Relaxed structures from a DFT study of the aqueous cleavage of the Ti-O bond of TiF3-OSi(OH)3 (a cluster model of a silicate of Ti) by HF2⁻; 3 further explicit waters

They can include metastable forms and fragments. Learned potentials proposed many of the starting structures.

The reactants' complex (5 F, 10 H, 7 O, 1 Si and 1 Ti atoms, charge -1, singlet), relaxed in B3LYP-D4 in a continuum of water:
24
pbc="F F F"
O -0.134 -2.709 -0.564
Si -0.718 -1.406 -1.349
O -1.195 -1.863 -2.843
O -2.054 -0.761 -0.693
O 0.471 -0.273 -1.437
Ti 1.914 0.739 -1.233
F 2.847 0.266 -2.731
F 1.694 2.435 -1.84
F 3.173 0.017 -0.148
F 0.693 -0.161 2.412
F 1.262 -2.266 1.659
O 1.241 1.582 0.561
O -1.821 0.352 1.74
O -1.167 2.718 0.494
H 0.4 -2.575 0.255
H -0.576 -2.36 -3.397
H -2.005 -0.374 0.221
H -0.929 0.116 2.099
H 0.381 2.088 0.486
H 1.099 0.927 1.301
H 1.009 -1.3 2.016
H -2.463 0.15 2.437
H -1.577 1.948 0.952
H -1.546 2.71 -0.399

The products' complex (5 F, 10 H, 7 O, 1 Si and 1 Ti atoms, charge -1, singlet), relaxed in B3LYP-D4 in a continuum of water:
24
pbc="F F F"
O 0.555 -2.403 -0.831
Si 1.303 -1.123 -0.16
O 0.944 0.191 -1.079
O 0.859 -0.855 1.4
O 2.904 -1.41 -0.044
Ti -3.049 -0.49 -0.245
F -3.829 1.12 0.177
F -4.133 -1.469 0.824
F -2.067 -2.021 -0.781
F -1.716 -0.171 1.044
F -4.049 -0.612 -1.782
O 1.954 2.456 -0.114
O 2.16 1.42 2.422
O -1.677 0.64 -1.528
H -0.428 -2.355 -0.888
H 1.305 1.074 -0.765
H -0.09 -0.611 1.489
H 1.739 0.563 2.188
H 2.069 2.203 0.836
H 1.307 3.178 -0.109
H 3.067 1.191 2.677
H 3.421 -1.554 -0.85
H -0.7 0.489 -1.403
H -1.848 0.547 -2.479

An intermediate (5 F, 10 H, 7 O, 1 Si and 1 Ti atoms, charge -1, singlet), relaxed in B3LYP-D4 in a continuum of water:
24
pbc="F F F"
O 0.402 1.652 3.149
Si 0.229 1.134 1.602
O -1.074 1.962 1.078
O 1.592 1.54 0.726
O 0.107 -0.45 1.431
Ti -0.214 -2.259 0.969
F -1.454 -2.489 2.328
F -1.605 -1.711 -0.243
F 1.041 -2.091 -0.535
F 1.192 -2.846 2.037
F -0.501 -4.021 0.385
O -2.007 0.716 -1.15
O 1.884 0.082 -1.414
O 0.047 1.013 -2.885
H 1.18 1.358 3.646
H -1.497 1.608 0.255
H 1.848 2.473 0.662
H 1.567 -0.831 -1.08
H -1.943 -0.224 -0.84
H 1.86 0.69 -0.605
H -2.923 0.845 -1.439
H -0.771 0.916 -2.329
H -0.113 0.49 -3.686
H 1.15 0.442 -2.061

An intermediate (5 F, 10 H, 7 O, 1 Si and 1 Ti atoms, charge -1, singlet), relaxed in B3LYP-D4 in a continuum of water:
24
pbc="F F F"
O 0.513 -0.413 2.601
Si -0.525 -1.024 1.466
O -0.965 -2.495 2.047
O -1.805 -0.022 1.43
O 0.194 -1.132 0.028
Ti 0.623 -1.389 -1.762
F 2.218 -2.247 -1.529
F 0.707 -1.356 -3.631
F -0.353 -2.957 -1.861
F -1.75 1.65 -0.549
F 1.519 0.327 -1.792
O -1.219 -0.293 -2.163
O 0.582 2.296 -0.471
O 1.433 2.102 1.948
H 1.269 -0.958 2.871
H -1.469 -3.085 1.467
H -1.84 0.653 0.698
H -0.451 2.07 -0.48
H -1.466 0.475 -1.569
H -1.3 0.022 -3.076
H 1.019 1.55 -0.986
H 0.914 2.238 0.498
H 1.03 2.76 2.536
H 1.121 1.226 2.278

An intermediate (5 F, 10 H, 7 O, 1 Si and 1 Ti atoms, charge -1, singlet), relaxed in B3LYP-D4 in a continuum of water:
24
pbc="F F F"
O 3.006 -1.037 0.53
Si 1.447 -1.316 0.133
O 1.379 -2.587 -0.888
O 0.71 -1.546 1.562
O 0.747 -0.037 -0.657
Ti -0.696 0.151 -2.345
F -0.734 -1.728 -2.269
F 0.773 0.053 -3.447
F -0.436 1.955 -2.075
F -2.02 0.158 -1.001
F -1.895 0.305 -3.688
O 0.835 2.235 0.532
O -0.778 1.794 2.664
O -1.787 -0.534 1.58
H 3.668 -1.022 -0.177
H 0.623 -2.558 -1.512
H -0.237 -1.259 1.629
H -1.194 0.947 2.376
H 0.332 2.781 -0.095
H 0.25 2.141 1.331
H -0.261 1.567 3.451
H 0.8 0.868 -0.175
H -2.56 -1.021 1.903
H -1.972 -0.311 0.638

An intermediate (5 F, 10 H, 7 O, 1 Si and 1 Ti atoms, charge -1, singlet), relaxed in B3LYP-D4 in a continuum of water:
24
pbc="F F F"
O -2.62 0.509 0.986
Si -1.476 -0.652 1.09
O -0.363 -0.315 2.265
O -2.227 -2.029 1.57
O -0.646 -0.802 -0.277
Ti 0.312 -1.432 -1.748
F -1.103 -1.763 -2.853
F 1.623 -1.925 -2.989
F 0.357 -3.158 -1.073
F -1.763 2.805 -0.089
F 0.484 0.356 -2.412
O 2.085 -1.006 -0.543
O 0.478 2.397 -0.75
O 1.748 1.014 1.199
H -2.357 1.374 0.591
H -0.676 -0.121 3.162
H -2.993 -2.337 1.063
H -0.751 2.624 -0.386
H 2.901 -0.892 -1.054
H 2.042 -0.246 0.099
H 0.472 1.671 -1.424
H 0.973 2.01 0.018
H 1.049 0.6 1.76
H 2.449 1.318 1.796

An intermediate (5 F, 10 H, 7 O, 1 Si and 1 Ti atoms, charge -1, singlet), relaxed in B3LYP-D4 in a continuum of water:
24
pbc="F F F"
O -0.221 0.666 -2.591
Si -0.831 1.589 -1.393
O 0.092 2.886 -1.044
O -2.239 2.268 -1.882
O -1.049 0.658 -0.065
Ti -1.145 -0.531 1.281
F 0.63 -0.383 1.93
F -2.875 -1.138 1.083
F -0.545 -2.026 0.275
F 2.636 2.296 -0.464
F -1.687 0.621 2.623
O 1.187 -1.451 -1.664
O 2.58 0.002 0.153
O -1.184 -2.158 3.018
H 0.309 -0.133 -2.34
H 1.04 2.727 -0.825
H -2.953 1.682 -2.173
H 2.205 -0.536 -0.591
H 0.56 -1.838 -1.008
H 1.512 -2.184 -2.209
H 2.614 1.27 -0.19
H 1.923 -0.114 0.881
H -0.524 -1.982 3.708
H -2.034 -2.192 3.485

The reactants' complex (5 F, 10 H, 7 O, 1 Si and 1 Ti atoms, charge -1, singlet), relaxed in B3LYP-D4 in a continuum of water:
24
pbc="F F F"
O -1.043 -2.358 -0.702
Si -1.445 -0.884 -1.285
O -2.163 -1.099 -2.743
O -2.592 -0.12 -0.41
O -0.108 0.04 -1.381
Ti 1.416 1.044 -1.332
F 2.312 0.19 -2.668
F 0.842 2.421 -2.379
F 2.924 1.971 -0.737
F -0.37 -1.141 3.046
F 0.703 -2.135 1.252
O 0.553 2.044 0.361
O -1.421 0.977 1.787
O 2.171 -0.397 0.057
H -0.386 -2.366 0.039
H -1.727 -1.672 -3.39
H -2.28 0.314 0.421
H -1.083 0.24 2.349
H 1.177 2.472 0.968
H -0.176 1.646 0.915
H 0.121 -1.604 2.245
H -1.884 1.587 2.381
H 2.857 -0.103 0.675
H 1.6 -1.068 0.533

An intermediate (5 F, 10 H, 7 O, 1 Si and 1 Ti atoms, charge -1, singlet), relaxed in B3LYP-D4 in a continuum of water:
24
pbc="F F F"
O -0.707 1.783 1.318
Si -1.083 0.181 1.273
O -0.523 -0.604 2.597
O -2.71 0.059 1.295
O -0.455 -0.492 -0.065
Ti 0.267 -1.094 -1.643
F -1.166 -0.335 -2.603
F 1.191 -1.171 -3.256
F -0.353 -2.786 -1.646
F 1.172 1.079 -1.742
F 1.895 -1.465 -0.771
O -3.524 0.215 -1.3
O 2.031 -1.341 1.976
O 1.975 1.9 0.391
H 0.223 2.001 1.109
H 0.421 -0.891 2.503
H -3.123 0.118 0.395
H 2.72 -0.704 2.217
H -2.704 0.006 -1.8
H -4.155 -0.474 -1.56
H 1.536 1.426 -0.858
H 2.029 -1.359 0.994
H 2.526 1.242 0.852
H 2.516 2.705 0.324

An intermediate (5 F, 10 H, 7 O, 1 Si and 1 Ti atoms, charge -1, singlet), relaxed in B3LYP-D4 in a continuum of water:
24
pbc="F F F"
O -3.233 2.026 0.507
Si -1.98 1.135 1.053
O -1.066 2.185 1.899
O -2.553 -0.107 1.945
O -1.093 0.516 -0.187
Ti 0.22 -0.31 -1.076
F 0.586 0.964 -2.398
F 0.365 -1.864 -0.032
F -0.756 -1.264 -2.317
F 1.699 0.357 -0.128
F 2.036 -1.472 -2.257
O 1.176 0.796 2.546
O 2.188 -0.166 -4.272
O -0.348 -1.595 2.563
H -3.955 1.587 0.034
H -0.202 1.802 2.212
H -1.867 -0.752 2.252
H 3.067 0.212 -4.444
H 1.516 0.672 1.636
H 0.754 -0.065 2.75
H 1.641 0.571 -3.929
H 2.176 -0.969 -3.14
H -0.049 -1.869 1.668
H -0.323 -2.392 3.113
